Computed values

When Nb on Hf's site next to Zr on Hf's site in monoclinic HfO2 [P21/c] (charge 0, spin 1/2, about C1 symmetry, nucleus: Hf with 7 O at 2.04 to 2.26 Å, 3.29 Å from the atom with the most spin) is calculated with DD-PBE0 on HSE06 geometries (remark: hardly checked against measurements for such a metal; the isotropic part lacks core polarization), the isotropic ¹⁷⁷Hf hyperfine coupling a is 7.16 MHz and the axial ¹⁷⁷Hf hyperfine coupling b (A∥ = a + 2b) is 0.29 MHz.